Calculated properties

Mn2AlO2F3 (P-4m2, #115)
functional: r2SCAN+U
calculated direct band gap: 2.90 eV

Cd5Mn2Fe8Ga6S28 (P1, #1)
functional: HSE06 hybrid DFT
calculated direct band gap: 2.26 eV

CuOsO3 (I4122, #98)
functional: r2SCANh
calculated direct band gap: 0.54 eV
mass density: 7.94 g cm⁻³

YCoTiI7 (C2/m)
functional: r2SCAN+U+rVV10
calculated direct band gap: 0.90 eV